DFT results

* monoclinic YPb2SbO6 in C2/m, #12, substitutional scandium on the yttrium site, 1 in 4: GW (G0W0 from HSE06) calculated widest gap near the Fermi level 3.603 eV, calculated gap between filled and empty levels 3.603 eV
* titanite-type CaGe2O5 in C2/c, #15: r2SCAN-L calculated widest gap near the Fermi level 3.012 eV, calculated gap between filled and empty levels 3.012 eV